First-principles data

When a freestanding sheet of WSTe is calculated with PBE+D3(BJ) (remark: doubtful), the electron affinity is 3.01 eV.

When a freestanding sheet of tungsten diselenide (two layers, parallel, Se over a hollow) is calculated with HSE06@PBE, the electron affinity is 3.29 eV.

We ran r²SCAN+D3(BJ) on a freestanding sheet of indium monotelluride (two layers, parallel, Te over a hollow) (remark: doubtful) and found that its electron affinity is 3.94 eV.

We ran r²SCAN+D3(BJ) on a freestanding sheet of GeSSe (remark: doubtful) and found that its electron affinity is 5.91 eV.

We ran rev-vdW-DF2 on a freestanding sheet of Cr$_2$Se$_2$Te (remark: doubtful) and found that its electron affinity is 5.23 eV.

When a sheet of Sb2Se2Te (two layers, parallel, Se over Te) is calculated with HSE06@PBE (remark: doubtful), the electron affinity is 3.94 eV.

When a freestanding sheet of ordered InSe$_{0.5}$S$_{0.5}$ is calculated with HSE06@PBE (remark: doubtful), the electron affinity is 4.33 eV.

When a freestanding sheet of ordered In$_{0.5}$Ga$_{0.5}$S (two layers, turned 180°, S over S) is calculated with r²SCAN+D3(BJ) (remark: doubtful), the electron affinity is 4.13 eV.

We ran PW91 on a freestanding sheet of WSeTe (remark: doubtful) and found that its electron affinity is 3.79 eV.

We ran DFT-LDA on a freestanding sheet of lead(II) selenide (two layers, turned 180°, Pb over Pb) (remark: doubtful) and found that its electron affinity is 5.64 eV.

We ran vdW-DF-cx on a sheet of Bi2SeTe2 (two layers, parallel, Te over Bi) and found that its electron affinity is 4.53 eV.

When a freestanding sheet of tin(IV) sulfide (two layers, turned 180°, S over S) is calculated with r²SCAN+D3(BJ), the electron affinity is 5.22 eV.

We ran DFT-LDA on a freestanding sheet of Bi$_2$Se$_2$Te (two layers, turned 180°, Se over Te) and found that its electron affinity is 5.11 eV.

When a freestanding sheet of molybdenum diselenide (two layers, turned 180°, Se over a hollow) is calculated with vdW-DF, the electron affinity is 4.06 eV.

When a freestanding sheet of molybdenum ditelluride (two layers, parallel, Te over Te) is calculated with rev-vdW-DF2, the electron affinity is 4.02 eV.

When a sheet of BiSbTe3 (two layers, parallel, Te over Te) is calculated with DFT-LDA, the electron affinity is 4.62 eV.

When a sheet of SbBiSeTe2 (two layers, turned 180°, Te over Te) is calculated with r²SCAN+rVV10 (remark: doubtful), the electron affinity is 4.39 eV.

We ran PBE+D3(BJ) on a freestanding sheet of SnSSe (two layers, turned 180°, Se over Sn) (remark: doubtful) and found that its electron affinity is 5.66 eV.

When a freestanding sheet of platinum(IV) sulfide (two layers, parallel, S over a deeper S) is calculated with HSE06@PBE, the electron affinity is 4.60 eV.

When a freestanding sheet of indium monoselenide (two layers, parallel, Se over Se) is calculated with HSE06@PBE, the electron affinity is 4.30 eV.

We ran HSE06 hybrid DFT on a sheet of TiS2 and found that its electron affinity is 5.47 eV.

When a freestanding sheet of ordered AlSe$_{0.5}$S$_{0.5}$ is calculated with PBE+D3(BJ), the electron affinity is 3.98 eV.

We ran vdW-DF2 on a freestanding sheet of ScSbSeTe$_2$ (remark: doubtful) and found that its electron affinity is 4.89 eV.

We ran PBE+D3(BJ) on a freestanding sheet of tungsten disulphide (two layers, parallel, S over S) and found that its electron affinity is 3.86 eV.

We ran r²SCAN+rVV10 on a freestanding sheet of ordered HfNI$_{0.5}$Br$_{0.5}$ (remark: doubtful) and found that its electron affinity is 4.35 eV.

We ran DFT-LDA on a sheet of Ga2TeSe (two layers, parallel, Te over Ga) (remark: doubtful) and found that its electron affinity is 4.80 eV.

When a freestanding sheet of SnSiCS (two layers, turned 180°, Sn over Sn) is calculated with PBE+D3(BJ) (remark: doubtful), the electron affinity is 3.66 eV.

We ran DFT (PBE) on a sheet of HfSe2 (two layers, turned 180°, Se over Hf) (remark: doubtful) and found that its electron affinity is 5.04 eV.

We ran PBEsol+D3(BJ) on a freestanding sheet of BiSbSe$_2$Te (two layers, parallel, Se over Se) and found that its electron affinity is 4.59 eV.

When a freestanding sheet of magnesium iodide (two layers, parallel, I over a deeper I) is calculated with PBE+D3(BJ), the electron affinity is 2.74 eV.

We ran PBE+D3 on a freestanding sheet of cadmium(II) bromide (two layers, parallel, Br over Cd) and found that its electron affinity is 4.16 eV.

We ran PBE+D3(BJ) on a freestanding sheet of tin(IV) selenide and found that its electron affinity is 5.20 eV.